First-principles data

According to DFT-r2SCAN, the 197Au nuclear gamma resonance (NGR) spectrum of Cu8Au2Ge (C2/m) has a quadrupole splitting (QS) at the Au site of 1.42 mm/s, a V_zz at the Au nucleus of 13.4 ×10²¹ V/m² and an Au-site field-gradient asymmetry parameter of 0.16.
At the DFT-r2SCAN level, the 193Ir nuclear gamma resonance (NGR) spectrum of IrPt5 (Cmmm) shows a quadrupole splitting (QS) at the Ir site of 0.23 mm/s, a V_zz at the Ir nucleus of 1.37 ×10²¹ V/m² and an Ir-site field-gradient asymmetry parameter of 0.71.
At the r2SCAN+rVV10 level, the 197Au nuclear gamma resonance (NGR) spectrum of alpha-(O2)AuF6 shows a quadrupole splitting (QS) at the Au site of -0.79 mm/s, a V_zz at the Au nucleus of -7.37 ×10²¹ V/m² and an Au-site field-gradient asymmetry parameter of 0.25.
According to DFT-r2SCAN, the 193Ir nuclear gamma resonance (NGR) spectrum of CrIrO4 (P2/c) has a quadrupole splitting (QS) at the Ir site of 2.40 mm/s, a V_zz at the Ir nucleus of 14.6 ×10²¹ V/m² and an Ir-site field-gradient asymmetry parameter of 0.63.
At the r2SCAN+rVV10 level, the 197Au nuclear gamma resonance (NGR) spectrum of AuGa4S7 (Pmn2_1) shows a quadrupole splitting (QS) at the Au site of -3.84 mm/s, a V_zz at the Au nucleus of -32.1 ×10²¹ V/m² and an Au-site field-gradient asymmetry parameter of 0.90.
According to DFT-r2SCAN, the 197Au nuclear gamma resonance (NGR) spectrum of CaAg4Au4 (I4/mmm) has a quadrupole splitting (QS) at the Au site of 0.79 mm/s, a V_zz at the Au nucleus of 6.93 ×10²¹ V/m² and an Au-site field-gradient asymmetry parameter of 0.71.
At the DFT-r2SCAN level, the 193Ir nuclear gamma resonance (NGR) spectrum of Y3IrPd2Al3 (P-62m) shows a quadrupole splitting (QS) at the Ir site of -3.30 mm/s, a V_zz at the Ir nucleus of -21.4 ×10²¹ V/m² and an Ir-site field-gradient asymmetry parameter of 0.00.
According to DFT-r2SCAN, the 197Au nuclear gamma resonance (NGR) spectrum of PdCu2Au (P4/mmm) has a quadrupole splitting (QS) at the Au site of 1.35 mm/s, a V_zz at the Au nucleus of 12.8 ×10²¹ V/m² and an Au-site field-gradient asymmetry parameter of 0.00.
At the DFT-r2SCAN level, the 197Au nuclear gamma resonance (NGR) spectrum of La3Au2In9 (Immm) shows a quadrupole splitting (QS) at the Au site of 0.19 mm/s, a V_zz at the Au nucleus of 1.56 ×10²¹ V/m² and an Au-site field-gradient asymmetry parameter of 0.92.
At the DFT-r2SCAN level, the 193Ir nuclear gamma resonance (NGR) spectrum of Tm5Ir3 (P6_3/mcm) shows a quadrupole splitting (QS) at the Ir site of -1.81 mm/s, a V_zz at the Ir nucleus of -10.7 ×10²¹ V/m² and an Ir-site field-gradient asymmetry parameter of 0.78.
According to DFT-r2SCAN, the 193Ir nuclear gamma resonance (NGR) spectrum of BaIr4B4 (P4_2/n) has a quadrupole splitting (QS) at the Ir site of -1.75 mm/s, a V_zz at the Ir nucleus of -11.2 ×10²¹ V/m² and an Ir-site field-gradient asymmetry parameter of 0.29.
According to DFT-r2SCAN, the 197Au nuclear gamma resonance (NGR) spectrum of BaPtAu3 (P6_3/mmc) has a quadrupole splitting (QS) at the Au site of -4.06 mm/s, a V_zz at the Au nucleus of -37.4 ×10²¹ V/m² and an Au-site field-gradient asymmetry parameter of 0.37.
According to r2SCAN+rVV10, the 197Au nuclear gamma resonance (NGR) spectrum of SrAu2As4 (Fddd) has a quadrupole splitting (QS) at the Au site of -6.87 mm/s, a V_zz at the Au nucleus of -64.5 ×10²¹ V/m² and an Au-site field-gradient asymmetry parameter of 0.15.
According to DFT-r2SCAN, the 193Ir Mössbauer spectrum of Ca3La2Ir2 (C2/m) has a quadrupole splitting (QS) at the Ir site of -3.42 mm/s, a V_zz at the Ir nucleus of -21.6 ×10²¹ V/m² and an Ir-site field-gradient asymmetry parameter of 0.40.
At the DFT-r2SCAN level, the 193Ir nuclear gamma resonance (NGR) spectrum of RuIrZn (I4mm) shows a quadrupole splitting (QS) at the Ir site of 0.13 mm/s, a V_zz at the Ir nucleus of 0.84 ×10²¹ V/m² and an Ir-site field-gradient asymmetry parameter of 0.00.
According to DFT-r2SCAN, the 197Au Mössbauer spectrum of Mg5Au4Ga4 (I4/m) has a quadrupole splitting (QS) at the Au site of -0.38 mm/s, a V_zz at the Au nucleus of -3.25 ×10²¹ V/m² and an Au-site field-gradient asymmetry parameter of 0.80.
According to r2SCAN+rVV10, the 197Au Mössbauer spectrum of CsAuThSe3 (Cmcm) has a quadrupole splitting (QS) at the Au site of -0.96 mm/s, a V_zz at the Au nucleus of -8.94 ×10²¹ V/m² and an Au-site field-gradient asymmetry parameter of 0.23.
According to DFT-r2SCAN, the 197Au nuclear gamma resonance (NGR) spectrum of SrAu2Ga (Pnma) has a quadrupole splitting (QS) at the Au site of -3.18 mm/s, a V_zz at the Au nucleus of -27.9 ×10²¹ V/m² and an Au-site field-gradient asymmetry parameter of 0.69.
At the DFT-r2SCAN level, the 193Ir nuclear gamma resonance (NGR) spectrum of CoIr (Pmmn) shows a quadrupole splitting (QS) at the Ir site of 1.01 mm/s, a V_zz at the Ir nucleus of 5.74 ×10²¹ V/m² and an Ir-site field-gradient asymmetry parameter of 0.96.
At the DFT-r2SCAN level, the 193Ir nuclear gamma resonance (NGR) spectrum of Sc6IrAu5 (Cmmm) shows a quadrupole splitting (QS) at the Ir site of 0.63 mm/s, a V_zz at the Ir nucleus of 3.74 ×10²¹ V/m² and an Ir-site field-gradient asymmetry parameter of 0.74.
According to r2SCAN+rVV10, the 197Au nuclear gamma resonance (NGR) spectrum of Rb2AuInBr6 (P1) has a quadrupole splitting (QS) at the Au site of -3.89 mm/s, a V_zz at the Au nucleus of -36.4 ×10²¹ V/m² and an Au-site field-gradient asymmetry parameter of 0.23.
According to DFT-r2SCAN, the 193Ir Mössbauer spectrum of ZnPtIrO6 (P-31c) has a quadrupole splitting (QS) at the Ir site of 1.05 mm/s, a V_zz at the Ir nucleus of 6.78 ×10²¹ V/m² and an Ir-site field-gradient asymmetry parameter of 0.04.
According to r2SCAN+rVV10, the 197Au Mössbauer spectrum of BaAuBi3 (Pmn21) has a quadrupole splitting (QS) at the Au site of 0.93 mm/s, a V_zz at the Au nucleus of 7.94 ×10²¹ V/m² and an Au-site field-gradient asymmetry parameter of 0.83.
According to DFT-r2SCAN, the 193Ir nuclear gamma resonance (NGR) spectrum of Ac2MgIrO6 (P2_1/c) has a quadrupole splitting (QS) at the Ir site of -4.21 mm/s, a V_zz at the Ir nucleus of -27.3 ×10²¹ V/m² and an Ir-site field-gradient asymmetry parameter of 0.09.
At the r2SCAN+rVV10 level, the 197Au Mössbauer spectrum of Rb2KAu3As2 (R-3m) shows a quadrupole splitting (QS) at the Au site of -5.06 mm/s, a V_zz at the Au nucleus of -47.4 ×10²¹ V/m² and an Au-site field-gradient asymmetry parameter of 0.18.
According to DFT-r2SCAN, the 197Au nuclear gamma resonance (NGR) spectrum of Pd2Au2Zn5 (P-1) has a quadrupole splitting (QS) at the Au site of -0.70 mm/s, a V_zz at the Au nucleus of -6.43 ×10²¹ V/m² and an Au-site field-gradient asymmetry parameter of 0.42.
According to DFT-r2SCAN, the 193Ir nuclear gamma resonance (NGR) spectrum of Zr2TiIr2 (Immm) has a quadrupole splitting (QS) at the Ir site of -2.31 mm/s, a V_zz at the Ir nucleus of -14.7 ×10²¹ V/m² and an Ir-site field-gradient asymmetry parameter of 0.31.
According to DFT-r2SCAN, the 197Au nuclear gamma resonance (NGR) spectrum of Pd4AuIn3 (P4/mmm) has a quadrupole splitting (QS) at the Au site of -0.44 mm/s, a V_zz at the Au nucleus of -4.11 ×10²¹ V/m² and an Au-site field-gradient asymmetry parameter of 0.00.
According to DFT-r2SCAN, the 197Au nuclear gamma resonance (NGR) spectrum of RhPt6Au (P4/mmm) has a quadrupole splitting (QS) at the Au site of 0.33 mm/s, a V_zz at the Au nucleus of 3.15 ×10²¹ V/m² and an Au-site field-gradient asymmetry parameter of 0.00.
According to DFT-r2SCAN, the 193Ir nuclear gamma resonance (NGR) spectrum of Hf2IrGe2 (C2/m) has a quadrupole splitting (QS) at the Ir site of 2.22 mm/s, a V_zz at the Ir nucleus of 12.6 ×10²¹ V/m² and an Ir-site field-gradient asymmetry parameter of 0.95.
At the DFT-r2SCAN level, the 197Au nuclear gamma resonance (NGR) spectrum of Sr2AuAl4Si3 (P-4m2) shows a quadrupole splitting (QS) at the Au site of -2.52 mm/s, a V_zz at the Au nucleus of -23.8 ×10²¹ V/m² and an Au-site field-gradient asymmetry parameter of 0.00.
According to DFT-r2SCAN, the 193Ir nuclear gamma resonance (NGR) spectrum of 6H-perovskite Ba3BiIr2O9 has a quadrupole splitting (QS) at the Ir site of 5.05 mm/s, a V_zz at the Ir nucleus of 30.7 ×10²¹ V/m² and an Ir-site field-gradient asymmetry parameter of 0.64.